Calculated properties

1. triclinic CdZnAsPS6 (P1, no. 1): r²SCAN+rVV10 (remark: doubtful: it includes the strain energy of another functional's geometry) excess enthalpy over a mechanical mixture of C2 CdZnP2S6 and C2 CdZnAs2S6 3.016 meV per atom
2. MnAlO3 (P-1): PBE calculated maximum gap around the Fermi energy 1.326 eV, calculated occupied-unoccupied gap 1.326 eV
3. InTe (indium(II) telluride), cadmium-for-indium substitution in a sheet, on 1 of 18 sublattice sites: PBEsol substitution energy 0.7 eV
4. orthorhombic PtCu2 (Immm, no. 71), (010) face, 9.2-Å-thick slab: MEAM (force field) surface formation energy 1.7 J m-2
5. monoclinic AgInI4 (P2/m, no. 10), atomically thin sheet, 2-layer-thick film: PBE+D3 valence band maximum below the vacuum level 5.6 eV
6. orthorhombic SrCaC2As4 (Pmmm, no. 47), sodium-for-strontium substitution, on 1 of 4 sublattice sites: revPBE (remark: doubtful: it includes the strain energy of another functional's geometry) substitution energy 1.7 eV
7. Mg5HgSTeSe4 (Cm): MACE-MPA-0 (machine-learned potential) Voigt–Reuss–Hill shear modulus 15.79 GPa, VRH-averaged elastic modulus E 42.17 GPa, Γ-point frequency of the computational cell's topmost phonon branch 302.6 cm-1, excess enthalpy over a mechanical mixture of Cm Mg5HgSTe5 and Cm Mg5HgSSe5 20.94 meV per atom
8. NbPS (Immm), neutral Nb vacancy, 30-atom cell: PBEsol mean radial displacement of the defect's first coordination shell (positive outward) -0.019 Å, maximum change in position of a host atom 0.095 Å